{"formula": "exchange reaction Pt(CH2CHCH2)2(g) + Al(CH3)3(g) → Pt(CH2CHCH2)(CH3)(g) + Al(CH2CHCH2)(CH3)2(g)", "xc": "transition-state theory with Eckart tunneling on r2SCAN-D4//ωB97X-D3(BJ)", "remark": "not checked against measurements; in ωB97M-V at 300 °C it's limited by the products' separation, so only an upper bound", "log10 k_HPL at 100 °C (k in cm³/molecule/s)": -23.0, "log10 k_HPL at 200 °C (k in cm³/molecule/s)": -19.7, "log10 k_HPL at 300 °C (k in cm³/molecule/s)": -17.8, "log10 k_HPL at 400 °C (k in cm³/molecule/s)": -17.1}